According to r²SCAN+rVV10, a free-standing (100) film of 6 cation layers cut from antipolar orthorhombic (Pbca) Hf0.5Zr0.5O2 (indexed on a 10.0 × 5.2 × 5.1 Å cell, Hf and Zr in alternate planes, at +3% biaxial strain, bare) (remark: not checked against measurements) has a bulk in-plane stress parallel to the 5.21 Å cell axis at the film's strain (negative if compressive) of 11.50 GPa, a normal stress in the film plane at 90° to the 5.21 Å cell edge for bulk material under identical strain (compression negative) of 12.40 GPa, a magnitude of the in-plane shear stress along the 5.21 Å cell edge in the bulk crystal at the same strain of 0.00 GPa, a diagonal component of the surface stress tensor along the 5.21 Å cell edge (tension positive) of -2.83 N/m, a τ⊥ (surface stress normal to the 5.21 Å cell edge, tension positive) of -0.47 N/m and a magnitude of the surface shear stress along the 5.21 Å cell edge of 0.00 N/m.